First-principles data

With r2SCAN on HSE06 geometries, we obtain for Li on Ga's site in wurtzite GaN (space group P63mc) (charge 0, spin 1, about Cs symmetry, nucleus: Ga with 4 N at 1.92 to 1.94 Å, 1.94 Å from the atom with the most spin, mean of 3 alike) an e²qQ/h for ⁶⁹Ga of 11.4 MHz and a spin-up minus spin-down electron count in the atom's Voronoi cell of -0.006 electrons.
Calculations on a N-on-O substitution in argutite (germania) (charge 0, spin 1/2, about C2v symmetry, nucleus: O with 3 Ge at 1.87 to 1.91 Å, 2.69 Å from the atom with the most spin, mean of 4 alike) with PBEsol on HSE06 geometries yield a Fermi contact hyperfine coupling a_iso of ¹⁷O of -1.11 MHz, an axial component of the ¹⁷O hyperfine tensor, (A∥ − A_iso)/2 of -3.72 MHz, a quadrupolar coupling constant χ of oxygen-17 of 7.46 MHz and a spin-up minus spin-down electron count in the atom's Voronoi cell of 0.019 electrons.
Calculations on the isolated neutral Tc–Pt diatomic system (lowest-lying state found, measured from the free-atom dissociation limit) with scalar-relativistic PBE0 (remark: not checked against measurements) yield an interaction energy ΔE_int at 0.9 Å of 408.6 eV and an interaction energy ΔE_int at 1 Å of 245.9 eV.
Calculations on the gas-phase protolysis TaBr5 + HI → TaBr4I + HBr with CCSD(T)//ωB97X-D3(BJ) (remark: the same calculation in ωB97M-V missed its lab check on activation energies; its basis overbinds saddles with such heavy atoms, so the barrier is probably too low) yield a H(TS) − H(separated reactants) at 298 K on the singlet (S = 0) surface of 13.1 kJ/mol.
Calculations on a complex of an As vacancy and a Cu-on-Ga substitution in gallium arsenide (GaAs) (global-minimum configuration found for each charge state) with HSE06 yield a lowest principal elastic dipole moment at charge +1 and EF = Ev (positive sign: defect expands the lattice) of 3.0 eV, a middle eigenvalue of the elastic dipole tensor, charge state +1, EF at the valence band maximum (positive for lattice expansion) of 8.4 eV and a largest eigenvalue of the defect force-dipole tensor at charge +1, with the Fermi level at the valence band edge (positive when the defect expands the lattice) of 8.4 eV.
With ωB97X-D3(BJ), we obtain for gaseous HOSiH2OSiH2F an electric dipole moment of 0.62 D.
With transition-state theory on PBE0-D3(BJ) on r2SCAN+rVV10 geometries, we obtain for one HF molecule in phosphorus-doped oxide (PSG) with 1 P per 8 Si (Si₃₂P₄O₇₄ cell) (remark: not checked against measurements; the glass is a bond-switching model; uncertain by an order of magnitude or more; a real film may be far more permeable; in some cells a lower path may be missing) a log10 of the permeability coefficient in mol/(m·s·Pa) at infinite dilution and 200 °C, median over 5 simulation cells of -16.3, a log10 of the permeability coefficient in mol/(m·s·Pa) at infinite dilution and 400 °C, median over 5 simulation cells of -15.7 and a log10 of the permeability coefficient in mol/(m·s·Pa) at infinite dilution and 900 °C, median over 5 simulation cells of -15.0.
With LAK on r2SCAN geometries, we obtain for an O atom (bonded to 3 Ga; 3.96 Å from the defect) at an O vacancy holding one H (charge -1; as H on metal; the missing O was bonded to 3 Ga; nearest metals Ga at 1.9 Å, Ga at 1.9 Å, Ga at 2.3 Å, Zn at 3.2 Å and Ga at 3.3 Å) in Ga-Zn-O in the amorphous phase (Ga:Zn at. ratio 2:1) (remark: such values missed their lab check; a learned potential made the glass; metals trap two of the electrons, and in HSE06 such forms are almost never as stable as charge +1) a nuclear quadrupole coupling constant C_Q of ¹⁷O of 5.40 MHz.